First-principles data

HSE06+rVV10 on r2SCAN+rVV10 geometries predicts that one Ag atom on free-standing graphene with a trivacancy (remark: the same calculation in r2SCAN+rVV10 missed its lab check) has a binding energy (at its deepest site, against the free atom, positive if bound) of 3.24 eV, an energy relative to the free atom (at the transition state for passing through) of -2.11 eV, an energy relative to an adatom on the pristine sheet (at its deepest site) of -3.07 eV and an energy relative to an adatom on the pristine sheet (at the transition state for passing through) of -1.94 eV.
r2SCAN-D4//rev-vdW-DF2 gives solid SiBr4 (molecular crystal, space group P21/c, 4 formula units per primitive cell) (remark: the same calculation in rev-vdW-DF2 missed its lab check on differences between like compounds) a static sublimation energy (no vibrations) of 52.2 kJ/mol, a sublimation enthalpy at 298 K of 47.3 kJ/mol and a D4 dispersion part of the static sublimation energy of 35.4 kJ/mol.
r2SCAN+rVV10 predicts that the reaction O-H* + HfCp(NMe2)3 → O-Hf(C5H5)(NMe2)2* + HNMe2 (HfCp(NMe2)3 = (cyclopentadienyl)tris(dimethylamido)hafnium) at a full inhibitor layer of pivalic acid (bound by tBuCOOH + OH* → C5H9O2* + H2O; 3.3 per nm²) on amorphous HfO$_2$ with 6.7 OH/nm² (supercell area of 1.19 nm²) (remark: a surface atom is drawn up, over an unknown barrier; an unconfirmed saddle; one patch of a glass that a learned potential made) has a Bader charge of the reacting O atom at the transition state of -1.33 e, a Bader charge of the reacting H atom at the transition state of 0.60 e, a Bader charge of the reacting Hf atom at the transition state of 2.39 e and a Bader charge of the reacting N atom at the transition state of -1.24 e.
r2SCAN-D4//ωB97X-D3(BJ) predicts that the gas-phase dissociative ionization e⁻ + Al(EtCp)Me2 → Al(EtCp)Me + CH3⁺ + 2 e⁻ (remark: not checked against measurements) has a thermochemical threshold energy at 0 K of 13.17 eV.
r2SCAN+rVV10 gives monoclinic P21/c ZrO$_2$ with 12.5% cation-site Gd doping and 3.12% of O sites vacant for charge compensation (coherent with the (001) plane of the polar phase at -2% biaxial strain, in its own most stable orientation, one SQS supercell (Zr$_{28}$Gd$_4$O$_{62}$)) (remark: not checked against measurements) a shortest edge of the pseudocubic cell of 5.008 Å, a middle edge of the pseudocubic cell of 5.187 Å and a longest edge of the pseudocubic cell of 5.416 Å.
r2SCAN+rVV10 predicts that tetrakis(dimethylamido)hafnium adsorbed on a full inhibitor layer of tris(dimethylamino)(methyl)silane (bound by SiMe(NMe2)3 + H* → SiC5H15N2* + C2H7N; 1.4 per nm²), less one molecule per cell, on amorphous SiO$_2$ with 4.1 OH/nm² (supercell area of 1.45 nm²) (remark: one patch of a glass that a learned potential made; the slab has a lower form) has a shortest distance from the molecule's N to the surface's H of 1.48 Å, a height of the precursor's Hf above the undisturbed layer's top heavy atom of -0.1 Å and a net Bader charge of the adsorbed molecule of 0.14 e.
r²SCAN gives W in Im-3m, cubic (pure shear stress on the (110) plane in the [1-10] direction) a true shear stress (at 17.5% shear strain) of 20.5 GPa, a true shear stress (at 19.2% shear strain) of 20.0 GPa and a true shear stress (at 21% shear strain) of 19.2 GPa.
rev-vdW-DF2 gives the reaction RuO3(OH)* → RuO3* + OH* on Ru(10-15) (remark: this method puts whole depositions too far uphill) a reaction energy (each species adsorbed separately) of -0.67 eV.
a collision-limit estimate on r2SCAN-D4//PBE0-D3(BJ) predicts that the gas-phase reaction TaCl4(OAc) → TaCl4 + OAc (remark: not checked against measurements) has a log10 of an upper bound on the high-pressure rate constant in s⁻¹ (200 °C) of -23.2, a log10 of an upper bound on the high-pressure rate constant in s⁻¹ (300 °C) of -15.7 and a log10 of an upper bound on the high-pressure rate constant in s⁻¹ (400 °C) of -10.4.
transition-state theory on HSE06-D3(BJ)//r2SCAN+rVV10 with a CCSD(T) cluster correction predicts that the reaction H2Se(g) → SeH* + H* (dissociative adsorption) at two bonded surface atoms (bare Ge and bare Ge) on otherwise hydrogen-covered germanium (110) surface (surface supercell of 1.36 nm²) (remark: r2SCAN+rVV10 missed its lab check on barriers) has a log10 of the rate of crossing the barrier in s⁻¹ (from the gas at 1 Torr, per free site, 400 °C) of 4.6, a log10 of the rate of crossing the barrier in s⁻¹ (from the gas at 1 Torr, per free site, 500 °C) of 4.3, a log10 of the rate constant of crossing the barrier in s⁻¹ (from the adsorbed state, 300 °C) of 9.8, a log10 of the rate constant of crossing the barrier in s⁻¹ (from the adsorbed state, 400 °C) of 10.2 and a log10 of the rate constant of crossing the barrier in s⁻¹ (from the adsorbed state, 500 °C) of 10.5.
PBEsol on r2SCAN+rVV10 geometries predicts that a free-standing Hf$_{0.5}$Zr$_{0.5}$O$_2$ slab (parent phase: polar orthorhombic Pca21, orientation: (100), cation layers: 6) (polar c axis, alternating Hf and Zr planes, relaxed in-plane lattice parameters, as-cut areas used, clean surfaces labeled by the as-cut polarization) (remark: not checked against measurements; the film left that phase as it relaxed, and what it became depends on the search) has an excess energy per surface area (mean of both faces, relative to the crystal) of 1.104 J/m², an energy relative to the bulk monoclinic (P21/c) phase of 348.2 meV per cation and a vacuum level at the polarization's positive face minus that at its negative face of -0.01 eV.
HSE06 ΔSCF on r2SCAN+rVV10 geometries predicts that a Si atom (bonded to O and 3 C) of intact adsorbed SiMe3(OH) on amorphous Al2O3 with 7.2 OH per nm² (coverage 0.90 per nm²) (remark: not checked against measurements; one small patch, and a learned potential made the glass; the surface is metastable, as it has a lower form) has a core-level Si 2p3/2 binding-energy shift (relative to Si bonded to O and 3 C in gaseous SiMe3(OH)) of 0.65 eV.
LAK on r2SCAN geometries predicts that an O atom (bonded to 1 In, 1 Ga and 1 Zn at 1.84 to 2.01 Å) in InGaZnO$_4$ in the amorphous state (defect-free, melt-quenched sample 4) (remark: such values missed their lab check; a learned potential made the glass) has a quadrupole coupling C_Q of ¹⁷O of 4.59 MHz.
r2SCAN + Boltzmann transport with a constant mean free path predicts that B2 NiAl in Pm-3m, cubic (r2SCAN-relaxed structure) (remark: this method missed its lab check) has an ordinary weak-field Hall coefficient at 295 K (negative if electron-like) of 0.600 ×10⁻¹⁰ m³/C.
PBEsol ΔSCF on r2SCAN+rVV10 geometries predicts that a surface Zr atom (bonded to 7 O, and to N of the adsorbate; 1.2 Å below the adsorbate-free surface's top heavy atom) beside the adsorbed product of the step O-H* + SiH2(NEt2)2 → O-SiH2(NEt2)* + HNEt2 on hydroxylated monoclinic ZrO$_2$(-111) surface (4.5 bridging OH/nm²) (surface coverage 0.75 nm⁻²) (remark: its lab check passed, but had no case like this; the product may have lower forms; less sure for a transition metal in a compound) has a core-level Zr 3d5/2 binding-energy shift (relative to the substrate's own line) of 0.35 eV.
transition-state theory on rev-vdW-DF2//r2SCAN+rVV10 (no better than guessing on published processes) gives the initial uptake of RuO4 after the inhibitor butylphosphonic acid (100 Pa; a full layer wherever it stays) on bare Ru(0001) versus amorphous SiO2 with 4.1 OH per nm² (precursor at 10 Pa) (remark: this method missed its lab check on sticking probabilities; first steps on ideal surfaces, not a film's selectivity; one patch of a glass that a learned potential made; the slab has a lower form; this approach missed its lab check on selectivity; uptake on Ru(0001) may be too low) a log10 of the uptake rate on Ru(0001) over that on SiO2 (150 °C) of 1.2 and a log10 of the uptake rate on Ru(0001) over that on SiO2 (250 °C) of 0.9.
B2GP-PLYP-D3(BJ)//ωB97X-D3(BJ) gives gaseous InH2Br (name: bromodihydridoindium) (remark: not checked against measurements) a vertical ionization energy of 10.15 eV, an adiabatic ionization energy of 9.69 eV, a vertical electron affinity of 0.44 eV, an adiabatic electron affinity of 1.07 eV and an anion vertical detachment energy of 1.96 eV.
r2SCAN+SOC + Boltzmann transport with a constant mean free path gives Hf$_5$Sn$_3$ in P6$_3$/mcm, hexagonal (r2SCAN-relaxed structure) (remark: the same calculation in r2SCAN missed its lab check) an ordinary weak-field Hall coefficient at 295 K (negative if electron-like) (field along a) of -1.67 ×10⁻¹⁰ m³/C, an ordinary weak-field Hall coefficient at 295 K (negative if electron-like) (field along c) of 10.8 ×10⁻¹⁰ m³/C and an ordinary weak-field Hall coefficient at 295 K (negative if electron-like) (averaged over directions) of 2.48 ×10⁻¹⁰ m³/C.
RPBE ΔSCF on r2SCAN+rVV10 geometries predicts that a surface Ni atom (bonded to 4 Si, and to 2 C of the adsorbate; 0.2 Å above the adsorbate-free surface's top heavy atom) beside reacted MgCp2 (split into C5H5Mg (on Ni) and C5H5 (on Ni and Si)) on bare NiSi(010), in the setting Pnma, whose b is the shortest axis (coverage 0.89 per nm²) (remark: its lab check passed, but had no case like this; the thin slab distorts; the surface is metastable, as it has a lower form; other products may be lower) has a core-level Ni 2p3/2 binding-energy shift (relative to the substrate's own line) of -0.61 eV.
rev-vdW-DF2 on r2SCAN+rVV10 geometries predicts that one Pt atom on free-standing monolayer 1H-WSe2 with two Se vacancies, one in each face and as close as they can be (remark: not checked against measurements; the saddle is unconfirmed; assumes that the spin changes freely; leaving the opening costs more) has a barrier to pass through the sheet from where it lands of 2.10 eV.
r2SCAN-D4//PBE0-D3(BJ) predicts that the gas-phase reaction ZnCl(OtBu) → ZnCl(OH) + Me2C=CH2 (remark: not checked against measurements) has a reaction enthalpy at 298 K of 63.6 kJ/mol.
HSE06 + transition-state theory with a kT/h prefactor gives a C dangling bond (backed by three Si) near the interface of SiO2 on the polar faces of 4H-SiC (0.8 Å into the 4H-SiC from interface 2, the C face, (000-1), of 4H-SiC against SiO2, total charge 0, reaction: C-H → bare C + H on a nearby anion) (remark: one path at one site in one model; this method missed its lab check) a log10 of the zero-point-corrected forward rate per second (at 125 °C) of -22.1, a log10 of the zero-point-corrected forward rate per second (at 400 °C) of -7.6, a log10 of the zero-point-corrected reverse rate per second (at 125 °C) of 7.1 and a log10 of the zero-point-corrected reverse rate per second (at 400 °C) of 9.7.
DD-RSH-CAM predicts that an Au interstitial defect (Au$_\text{i}$) in zincblende Ge$_{0.5}$Si$_{0.5}$ (remark: a lower state may be missing; a further charge may be stable; this method missed its lab check) has a highest stable charge of 1 e and a lowest stable charge of 0.00 e.
PBE0-D3(BJ)/SMD//B3LYP-D4 gives Si–Si bond scission by aqueous HF$_2$⁻ in Si(SiH$_3$)(SnH$_3$)(OH)-SiH$_3$ (SiGeSn cluster model) (3 additional explicit H₂O, etchant at 1 mol L⁻¹, associative reaction path) (remark: this method missed its lab check; the change with temperature is unreliable; B3LYP-D4 and ωB97M-V disagree, so the saddle may be misplaced) a log10 of the Eyring rate per bond in s⁻¹ (80 °C, 1 mol/L of etchant) of -2.7.